{"formula": "Si4O5N2 on (001)-oriented Si", "case": "Si dangling bond (backed by three Si, a centre of the Pb family) near the interface, 0.9 Å into the Si from interface 1, total charge 0, reaction: Si• + H2 → Si-H + H", "xc": "HSE06 + transition-state theory with a kT/h prefactor", "remark": "one path at one site in one model; the released atom ends up bonded, not free; this method missed its lab check", "log10 of the backward rate constant in s⁻¹, including ZPE correction, at 125 °C": 9.9, "log10 of the backward rate constant in s⁻¹, including ZPE correction, at 400 °C": 11.3}
{"formula": "Si2N2O on Si(001)", "case": "Si dangling bond (backed by three Si, a centre of the Pb family) near the interface, 0.8 Å into the Si from interface 1, total charge 0, reaction: Si-H + HF → Si-F + H2", "xc": "HSE06 + transition-state theory with a kT/h prefactor", "remark": "one path at one site in one model; an end point may not be fully relaxed; more than one step, with one saddle converged; not checked against measurements", "log10 of the backward rate constant in s⁻¹, including ZPE correction, at 125 °C": -2.9, "log10 of the backward rate constant in s⁻¹, including ZPE correction, at 400 °C": 3.8}
{"formula": "an O vacancy near the interface of amorphous SiO2 on amorphous InGaZnO4 (model 2)", "case": "5.3 Å into the amorphous SiO2 from interface 2, total charge +1, reaction: among the atoms of Si-H-Si, a step that breaks O-Si and Si-H and forms Si-Si and O-H", "xc": "HISS + transition-state theory with a kT/h prefactor", "remark": "one path at one site in one model; a more direct path may be much lower; an end point may not be fully relaxed; may include a change elsewhere in the stack; more than one step, with one saddle converged; the products have a lower arrangement; not checked against measurements", "log10 of the backward rate constant in s⁻¹, including ZPE correction, at 125 °C": -6.9, "log10 of the backward rate constant in s⁻¹, including ZPE correction, at 400 °C": 1.4}
{"formula": "near-interface dangling-bond defect on a Si atom bonded to three O atoms, in SiO2 on (001) silicon (model 4)", "case": "3.3 Å into the amorphous SiO2 from interface 1, total charge 0, reaction: Si• + H2 → Si-H + H", "xc": "LC-ωPBE + transition-state theory with a kT/h prefactor", "remark": "one path at one site in one model; the products have a lower arrangement; the same calculation in HSE06 missed its lab check", "log10 of the backward rate constant in s⁻¹, including ZPE correction, at 125 °C": 9.2, "log10 of the backward rate constant in s⁻¹, including ZPE correction, at 400 °C": 10.9}
{"formula": "host O atom near the interface of a-Al2O3 on a-InGa3Zn2O8", "case": "1.2 Å into the amorphous Al2O3 from interface 2, total charge +1, reaction: O-H → H on another O, sought towards the channel's middle", "xc": "r2SCAN + transition-state theory with a kT/h prefactor", "remark": "one path at one site in one model; the products have a lower arrangement; not checked against measurements", "log10 of the backward rate constant in s⁻¹, including ZPE correction, at 125 °C": -1.1, "log10 of the backward rate constant in s⁻¹, including ZPE correction, at 400 °C": 4.9}
{"formula": "an O vacancy near the interface of amorphous HfO2 on amorphous In2O3", "case": "0.7 Å into the amorphous HfO2 from interface 2, total charge 0, reaction: the O vacancy + H2 → 2 H on its cations", "xc": "HISS + transition-state theory with a kT/h prefactor", "remark": "one path at one site in one model; the H2 is bound to the site; may include a change elsewhere in the stack; not checked against measurements", "log10 of the backward rate constant in s⁻¹, including ZPE correction, at 125 °C": -2.8, "log10 of the backward rate constant in s⁻¹, including ZPE correction, at 400 °C": 3.9}
{"formula": "threefold-coordinated Si atom bonded to two Si and one O, close to the HfSiO4/Si(001) interface", "case": "0.6 Å into the Si from interface 2, the lower (001) face of Si against HfSiO4, total charge 0, reaction: Si• + HF → Si-F + H", "xc": "HSE06 + transition-state theory with a kT/h prefactor", "remark": "one path at one site in one model; the released atom ends up bonded, not free; an end point may not be fully relaxed; more than one step, with one saddle converged; not checked against measurements", "log10 of the backward rate constant in s⁻¹, including ZPE correction, at 125 °C": -10.1, "log10 of the backward rate constant in s⁻¹, including ZPE correction, at 400 °C": -0.5}
{"formula": "Si• with Ge, O and Si back bonds near the interface of HfO2/SiO2 on Si0.75Ge0.25(001) coherently strained to Si", "case": "0.6 Å into the Si0.75Ge0.25 from interface 1, the upper (001) face of Si0.75Ge0.25 against SiO2, total charge 0, reaction: Si• + H2S → Si-SH + H", "xc": "LC-ωPBE + transition-state theory with a kT/h prefactor", "remark": "one path at one site in one model; the released atom ends up bonded, not free; an end point may not be fully relaxed; more than one step, with one saddle converged; the path dips below its end; not checked against measurements", "log10 of the backward rate constant in s⁻¹, including ZPE correction, at 125 °C": 7.3, "log10 of the backward rate constant in s⁻¹, including ZPE correction, at 400 °C": 9.8}
{"formula": "an O vacancy near the interface of amorphous HfO2 on amorphous SiO2", "case": "5.5 Å into the amorphous HfO2 from interface 1, total charge 0, reaction: the O vacancy + H2 → 2 H on its cations", "xc": "RPBE + transition-state theory with a kT/h prefactor", "remark": "one path at one site in one model; not checked against measurements", "log10 of the backward rate constant in s⁻¹, including ZPE correction, at 125 °C": -12.9, "log10 of the backward rate constant in s⁻¹, including ZPE correction, at 400 °C": -2.1}
{"formula": "oxygen vacancy near the a-HfO2/a-In3GaZn2O8 interface", "case": "1.4 Å into the amorphous HfO2 from interface 2, total charge 0, reaction: the O vacancy + H2 → 2 H on its cations", "xc": "r2SCAN + transition-state theory with a kT/h prefactor", "remark": "one path at one site in one model; the H2 is bound to the site; not checked against measurements", "log10 of the backward rate constant in s⁻¹, including ZPE correction, at 125 °C": -3.2, "log10 of the backward rate constant in s⁻¹, including ZPE correction, at 400 °C": 3.6}
{"formula": "near-interface Ge dangling bond backed by three Ge, GeO2 on Ge(001)", "case": "1.5 Å into the Ge from interface 2, total charge 0, reaction: Ge-H → bare Ge + H in a nearby bond", "xc": "HSE06 + transition-state theory with a kT/h prefactor", "remark": "one path at one site in one model; may include a change elsewhere in the stack; more than one step, with one saddle converged; the products have a lower arrangement; not checked against measurements", "log10 of the backward rate constant in s⁻¹, including ZPE correction, at 125 °C": 6.5, "log10 of the backward rate constant in s⁻¹, including ZPE correction, at 400 °C": 9.3}
{"formula": "ordinary Si-Si bond close to the interface of SiO2 with Si0.75Ge0.25(001) coherently strained to Si", "case": "1.6 Å into the Si0.75Ge0.25 from interface 1, total charge +1, reaction: Si-H-Si → Si-Si + H on a nearby anion", "xc": "HSE06 + transition-state theory with a kT/h prefactor", "remark": "one path at one site in one model; the products have a lower arrangement; not checked against measurements", "log10 of the backward rate constant in s⁻¹, including ZPE correction, at 125 °C": 3.9, "log10 of the backward rate constant in s⁻¹, including ZPE correction, at 400 °C": 7.8}